Pca2₁ ZrO2 with 3.12% Zn on cation sites, compensated by vacancies on 1.56% of O sites, ε = -2% (biaxial), (001) film, Zr31ZnO63 SQS supercell, uniform P reversal, spacer and polar layers trading places; r2SCAN+rVV10; average anion displacement relative to the cations: 0.582 angstrom; effective charge of an anion over its travel: -2.05 e
(Zn, Si)-codoped w-AlN with Zn on 16.7% and Si on 16.7% of cation sites, (0001)-oriented film at -1% epitaxial strain, biaxial, one Al32Zn8Si8N48 special quasirandom structure, uniform switching through the hexagonal layered (h-BN-type) phase; r2SCAN+rVV10; average anion displacement relative to the cations: 1.240 angstrom; effective charge of an anion over its travel: -2.94 e
polar orthorhombic (Pca21) Hf0.5Zr0.5O2 with Ba on 6.25% of the cation sites and compensating vacancies on 3.12% of the O sites, (111) film at -2% biaxial strain, one quasi-random Hf15Zr15Ba2O62 cell, uniform polarization reversal with oxygen crossing the cation planes, through Pbcm; r2SCAN+rVV10; average anion displacement relative to the cations: 0.602 angstrom; effective charge of an anion over its travel: -2.05 e
wurtzite-phase ZnO in which selenium occupies 8.33% of the anion positions, Zn48O44Se4 cell at zero stress, uniform ferroelectric switching through the h-BN-like structure; r2SCAN+rVV10; average anion displacement relative to the cations: 1.283 angstrom; effective charge of an anion over its travel: -1.97 e